Calculated properties

| crystal | symmetry | system | functional | remark | result | experiment |
|---|---|---|---|---|---|---|
| Ta4Cr2C3 | P3m1 | - | DFT-PBEsol | - | volume 12.3 Å³/atom | - |
| BaInO3 | Pm-3m | - | DFT-PBEsol | - | density of states within about 0.2 eV of the Fermi level 0.917 states/eV per atom; shear modulus (Hill average) 54.13 GPa; Young's modulus (Hill average) 140.2 GPa; elastic constant C11 214.6 GPa; elastic constant C12 63.77 GPa; elastic constant C44 43.26 GPa | - |
| Ta2FeZn | P4/mmm | - | DFT-PBEsol | - | bulk modulus 200 GPa | - |
| Cu3AsSe4 | I-42m, tetragonal | under biaxial strain of +1.5% in the (110) plane | v2-sregTM | - | calculated band gap 0.00 eV | unstrained Cu3AsSe4 (I-42m): band gap 0.88 eV (298 K) |
| BaAg2MnS4 | I222, orthorhombic | - | DFT-r2SCAN | doubtful: it includes the strain energy of another functional's geometry | formation energy -0.90 eV/atom | - |
| VCuGa2 | P4/mmm, tetragonal | - | DFT-PBEsol | without LO-TO splitting | highest zone-center phonon 287 cm-1 | - |
| IrNi8 | I4/mmm, tetragonal | - | DFT-PBEsol | - | transverse speed of sound in a polycrystal 3.133 km/s; elastic Debye temperature 470.4 K | - |
| Hg3Cd3SSe5 | P3m1, trigonal | - | DFT-HSE06 | - | calculated smallest direct gap 0.560 eV | - |
| Ti2Cu3 | I4/mmm | - | optB88-vdW | - | density of states within about 0.2 eV of the Fermi level 0.862 states/eV per atom; spin polarisation near the Fermi level -7.38 %; largest spin moment on one atom 0.303 μB | - |
| WMo3 | Fm-3m | at 5 GPa | vdW-DF2 | - | shear modulus (Hill average) 119.2 GPa; Young's modulus (Hill average) 309.8 GPa; elastic constant C11 445.5 GPa; elastic constant C12 163.9 GPa; elastic constant C44 106.6 GPa; Poisson's ratio (Hill average) 0.300 | - |
| Sc2Al3SiGe | P-1, triclinic | - | HSE03 | - | calculated band gap 0.00 eV | - |
| bcc argon | Im-3m, cubic | - | r²SCAN+D3(BJ) | - | energy relative to the fcc structure 4.92 meV/atom | - |
| Fe2Co3Ga | P-3m1 | +2% biaxial strain in the (0001) plane | DFT-PBEsol | - | lattice constant a 4.052 Å; lattice constant c 9.656 Å; density 8.663 g/cm³; mean distance to the nearest neighbour 2.395 Å; shortest distance from Co to its first shell of neighbours 2.374 Å; longest distance from Co to its first shell of neighbours 2.840 Å | - |
| Na2InBiI6 | R3, rhombohedral | - | LDA (VWN) | doubtful | electron effective mass 0.60 m_e | - |
| Mg2Hg2ZnTe5 | I-4m2 | +2% biaxial strain in the (001) plane | DFT-HSE06 | - | calculated smallest direct gap 1.261 eV | - |
| CdHgSSe | P3m1, trigonal | - | MS-B86bl | - | formation energy -0.32 eV/atom | - |